First-principles data

* gaseous Pt(OH)(dmap), name: (1-dimethylamino-2-propoxo)(hydroxo)platinum: PBE0-D3(BJ)//ωB97X-D3(BJ) S–T gap E_triplet − E_singlet (without ZPVE) 0.36 eV
* gaseous Mn(NH2)(CO)3, name: amidotricarbonylmanganese: B2GP-PLYP-D3(BJ)//ωB97X-D3(BJ) S–T gap E_triplet − E_singlet (without ZPVE) 1.36 eV